First-principles data

formula & space group & functional & reflectance (450 nm) [%] & reflectance (550 nm) [%] & reflectance (633 nm) [%] & reflectance (650 nm) [%] \\
\hline
Ni2NbZrGe4 & P4mm & r2SCAN & 54 & 52 & 56 & 56 \\
Ru3Ti2Hf & P4/mmm & r2SCAN & 60 & 57 & 58 & 57 \\
SnAu4Ba2Sb3 & P-4m2 & r²SCAN+rVV10 & 49 & 50 & 47 & 47 \\
Cu2Ni4La3 & C2/m & r2SCAN & 54 & 55 & 55 & 56 \\
TiCuSn & I4/mmm & r2SCAN & 41 & 48 & 54 & 54 \\
In4Zn2Mg5 & Pbam & r2SCAN & 83 & 80 & 85 & 86 \\
IrMg2B6 & Pbam & r2SCAN & 39 & 43 & 40 & 40 \\
Y4SbAsTe2 & P2/m & r²SCAN+rVV10 & 31 & 27 & 24 & 23 \\
RhNi9Cr2 & P4/mmm & r2SCAN & 64 & 62 & 65 & 65 \\
InRh2CoB & P4/mmm & r2SCAN & 48 & 57 & 61 & 61 \\
In2AgSr2 & Amm2 & r2SCAN & 46 & 44 & 53 & 56 \\
MnCrNbTa & F-43m & r2SCAN & 60 & 57 & 56 & 56 \\
AgCu7 & C2/m & r2SCAN & 58 & 67 & 73 & 75 \\
ordered YIn2.5Ga0.5 & Pbam & r2SCAN & 69 & 73 & 71 & 71 \\
PtIrB & P21/m & r2SCAN & 53 & 61 & 67 & 68 \\
Sr2TlN & Cmcm & r²SCAN+rVV10 & 40 & 34 & 44 & 46 \\
YRuAsO & P4/nmm & r2SCAN & 40 & 48 & 44 & 43 \\
Al2Zn3Ag8 & C2/m & r2SCAN & 67 & 68 & 71 & 72 \\
GaAc & Cmcm & r2SCAN & 55 & 51 & 51 & 51 \\
TaNbGaB & P-3m1 & r2SCAN & 45 & 46 & 48 & 48 \\
ordered Hf0.5Ti0.5Pt & Amm2 & r2SCAN & 50 & 53 & 57 & 57 \\
La2GeSi3 & Pmm2 & r2SCAN & 52 & 58 & 61 & 62 \\
Mg3Ir3Zn2B & P-62m & r2SCAN & 47 & 48 & 48 & 47 \\
Ni2W & Immm & r2SCAN & 61 & 57 & 58 & 58 \\
SrLaRh2Al4 & Amm2 & r2SCAN & 48 & 45 & 51 & 53 \\
FeMgGe & P4/nmm & r2SCAN & 40 & 40 & 45 & 48 \\
CuRhB & Fdd2 & r2SCAN & 48 & 50 & 50 & 50 \\
Ni4Mg3Ge4 & Immm & r2SCAN & 48 & 55 & 53 & 53 \\
Ga3Sr & P63/mmc & r2SCAN & 56 & 63 & 58 & 57 \\
Tc2N & P63/mmc & r2SCAN & 60 & 56 & 55 & 55 \\
ScZrAl & P4/nmm & r2SCAN & 49 & 53 & 55 & 55 \\
Rh4MgB4 & P42/nmc & r2SCAN & 50 & 52 & 52 & 51 \\